First-principles data

Compound & Symmetry & Case & Functional & Remark & Theoretical E$_{gap}$ [eV] & experiment \\
\hline
Pd$_{3}$Pt$_{5}$Se$_{8}$ & No. 47 & - & hybrid DFT (HSE06) & - & 0.34 & - \\
Sc$_{4}$SbS$_{3}$ & No. 194 & - & DFT (r2SCAN) & - & 0.00 & - \\
SiSe2 & I-42d & - & DFT (r2SCAN) & - & 2.86 & SiSe2 (phase not stated): band gap = 2.4 eV \\
W$_{2}$MoTc & No. 225 & - & DFT (r2SCAN) & - & 0.00 & - \\
GeSbSe & No. 52 & - & HSE06+D3 & - & 1.70 & - \\
BaPdF$_{5}$ & No. 15 & - & hybrid DFT (HSE06) & - & 2.94 & - \\
Mg2Pt3O8 & R3m & - & DD-r²SCANH with spin-orbit coupling & - & 3.61 & - \\
NaPrSnSe$_{3}$ & No. 156 & start: r²SCAN & GW (G0W0 from r²SCAN) & 4f levels left out & 2.18 & - \\
Zn$_{3}$ZrTi$_{2}$N$_{6}$ & No. 36 & - & r²SCANh & - & 2.27 & - \\
CuGeAsS & No. 160 & - & hybrid DFT (HSE06) & - & 0.34 & - \\
K$_{2}$GdScS$_{4}$ & No. 10 & - & DFT (r2SCAN) & - & 2.17 & - \\
AgMgScSe$_{3}$ & No. 160 & - & DFT (r2SCAN) & - & 1.65 & - \\
PbAs$_{2}$Te$_{4}$ & No. 12 & - & hybrid DFT (HSE06) & - & 0.86 & - \\
LaGaN$_{2}$ & No. 61 & - & DFT (r2SCAN) & - & 2.40 & - \\
NiRu$_{2}$Te$_{6}$ & No. 147 & - & DFT (r2SCAN) & - & 0.00 & - \\
wurtzite-derived ZnSiN$_{2}$ & - & - & hybrid DFT (HSE06) & - & 4.85 & - \\